Q: What does r2SCAN+rVV10 give for an unsupported 5-cation-layer ZrO2 (111) slab cleaved from the monoclinic P21/c phase (1 O adsorbed as peroxide per 49 Å² cell on each surface) (remark: not checked against measurements)?
A: The surface energy (mean of both faces, relative to the crystal and free O2 at 0 K) is 1.63 J m-2, the E_form from bulk monoclinic P21/c and free molecular O2 at 0 K is 501.4 meV per cation, the adsorption energy per O atom as peroxide, relative to the bare film and O2 (negative if favorable) is 0.190 eV, the magnitude of the vacuum potential step across the slab is 0.00 eV and the IP − IP_bare (each from the bulk valence band edge and averaged over both faces) is 0.25 eV.

Q: What does one-shot HSE06 on r2SCAN+rVV10 orbitals and geometries give for a free-standing HfO2 slab (parent phase: tetragonal P42/nmc, orientation: (100), cation layers: 8) (orientation given for a 3.6 × 3.6 × 5.2 Å bulk cell, top and bottom each with 2 × (O exchanged for 2 F) per 37 Å²) (remark: not checked against measurements; it may have no barrier to the lower form; only metastable)?
A: The surface energy (mean of both faces, relative to the crystal and free HF and H2O at 0 K) is -0.44 J m-2 and the E − E_ref (ref.: bulk monoclinic P21/c with isolated HF and H2O at 0 K) is 28.7 meV per cation.